First-principles data

Task: estimate the PET-OMat-S (machine-learned potential) result for orthorhombic ordered W0.75Mo0.25O3 (#65) (+2.25% shear strain between [001] and [100]).
Answer: elastic strain energy 1.926 meV atom⁻¹ and tangential stress 1.545 GPa

Task: estimate the MACE-MPA-0 (machine-learned potential) result for L12 FeNi3 (#221) (+0.5% uniaxial strain along [111]).
Answer: elastic strain energy 0.282 meV atom⁻¹ and axial stress under uniaxial loading (tensile positive) 1.616 GPa

Task: estimate the DFT (PBEsol) result for 4H-SiC (#186) (-1% uniaxial strain along [0001]).
Answer: elastic strain energy 1.805 meV atom⁻¹ and axial stress under uniaxial loading (tensile positive) -5.449 GPa

Task: estimate the r2SCAN meta-GGA result for rhombohedral Ga5AlAs6 (#146) (+3.6% biaxial strain in the (0001) plane).
Answer: elastic strain energy 29.88 meV atom⁻¹ and average in-plane stress (tensile positive) 5.449 GPa

Task: estimate the CHGNet 0.3.0 (machine-learned potential) result for a sheet of WSeTe (+2.25% uniaxial strain along a shortest lattice vector, other dimensions held).
Answer: elastic strain energy 3.384 meV atom⁻¹ and uniaxial stress (tension positive) 1.328 N/m

Task: estimate the MACE-MPA-0 (machine-learned potential) result for rhombohedral ordered Si0.5Ge0.3Sn0.2 (#160) (+1.5% biaxial strain in the (0001) plane).
Answer: elastic strain energy 4.362 meV atom⁻¹ and average in-plane stress (tensile positive) 1.915 GPa

Task: estimate the PET-MAD-S 1.6 (machine-learned potential) result for tetragonal MgTe3 (#113) (-3% biaxial strain in the (001) plane, other dimensions held).
Answer: elastic strain energy 21.73 meV atom⁻¹ and average in-plane stress (tensile positive) -3.588 GPa

Q: What does PBE+D3 give for GaP (+2.4% biaxial strain in the (001) plane)?
A: The elastic strain energy is 9.303 meV atom⁻¹ and the average in-plane stress (tensile positive) is 2.930 GPa.

Task: estimate the PET-MAD-S 1.6 (machine-learned potential) result for RuNiAl2 (Cmmm) (+3% uniaxial strain along [100], other dimensions held).
Answer: elastic strain energy 10.80 meV atom⁻¹ and axial stress under uniaxial loading (tensile positive) 8.855 GPa

Task: estimate the DFT (PBEsol) result for WS3 (Pm-3m) (+4.5% biaxial strain in the (001) plane) (remark: doubtful).
Answer: elastic strain energy 66.74 meV atom⁻¹

Task: estimate the DFT (PBEsol) result for Si8CGe7 (C2) (+1.5% biaxial strain in the (001) plane).
Answer: elastic strain energy 4.915 meV atom⁻¹ and average in-plane stress (tensile positive) 2.675 GPa

Task: estimate the DFT (PBEsol) result for 2H-CuGaO2 (#194) (+3% biaxial strain in the (0001) plane).
Answer: elastic strain energy 16.82 meV atom⁻¹ and average in-plane stress (tensile positive) 7.692 GPa